crystal; system; method; remark; result
a Si vacancy near the interface of HfSiO4 on Si(001); 0.4 Å into the Si from interface 1, the upper (001) face of Si against HfSiO4, at a site bonded to 2 O + 2 Si; r2SCAN; "one site in one model; one charge is only metastable; includes a wider rearrangement of the stack; not converged with the cell's size; the same calculation in HSE06 missed its lab check"; "(0/-1) charge transition level above the Si VBM 1.15 eV; (0/-2) charge transition level above the Si VBM 0.89 eV"
interstitial O in the SiO2/Si(111) interface region; 5.6 Å into the amorphous SiO2 from interface 2, bonded to 2 Si at charge 0, bonded to 2 Si at charge -2; HISS; "one site in one model; a metastable level in HSE06; the defect moves or rebonds away from this site; its depth differs with its charge; the same calculation in HSE06 missed its lab check"; (-1/-2) charge transition level above the Si VBM 0.12 eV